PBEsol at r2SCAN's lattice predicts that N substituting for O in monoclinic ZrO2 (space group P21/c) (net charge +2, oxygen site of coordination number 3, defect symmetry C1) has a bond length N-O (at the defect) of 1.376 Å.
HSE06 at r2SCAN's lattice predicts that a complex of Ga substituting for Al and N substituting for O in corundum (Al2O3) (defect charge +2, C1 point symmetry) has a bond length N-O (at the defect) of 1.434 Å.
r2SCAN+rVV10 gives an N atom (bonded to O of the surface) of reacted NF3 (split into NO (with O from the slab, with no bond to the surface) and 3 × F (on Cu)) on bare (111) face of Cu2O (adsorbate coverage of 0.81 per nm²) (remark: another termination may be more stable; the surface is metastable, as it has a lower form; includes a rearrangement of the slab; other products may be lower) a bond length N-O (to the surface) of 1.09 Å and a height above the adsorbate-free surface's top heavy atom of 1.5 Å.